Calculated properties

Compound, Symmetry, Method, Result, observed
LiMgBi, P6_3mc, r2SCAN+rVV10, magnetic moment per atom 0.00 μB/atom, -
EuTa2O6, C2/m, GGA-PBE, maximum on-site magnetic moment 6.59 Bohr magnetons; Js 0.61 T; Fermi-level spin polarization magnitude 83 %; magnetic energy difference ΔE = E_other − EFM (lowest-energy other order) 1 meV per magnetic atom, -
KCrOF2, P4/mmm, GGA-PBE, magnetic moment per atom 0.60 μB/atom, -
Gd3Mg, I4/mmm, GGA-PBE, maximum on-site magnetic moment 7.38 Bohr magnetons; Js 0.00 T; Fermi-level spin polarization magnitude 0.0 %; magnetic energy difference ΔE = E_other − EFM (lowest-energy other order) -6 meV per magnetic atom, -
Gd, P6/mmm, GGA-PBE, D_calc 7.91 g/cm³; energy relative to competing phases 48 meV atom⁻¹; E_coh 3.64 eV atom⁻¹; N(EF) 1.84 per eV per atom, "Gd (P63/mmc): cohesive energy = 397.5 kJ/mol, or 4.12 eV per atom (atomisation enthalpy); Gd (hcp, P63/mmc): density = 7.89 g/cm³ (293 K)"
Mn3MoO6, R3, r2SCAN+U, stabilization energy of the lowest collinear or noncollinear state relative to the ferromagnet 19 meV per magnetic atom, -
Rb2K4O3, Immm, r²SCAN, magnetic moment per atom 0.00 μB/atom, -
ordered Cs0.4K0.6ZnAs, Cm, r2SCAN+rVV10, mean atomic volume 27.6 Å^3/atom, -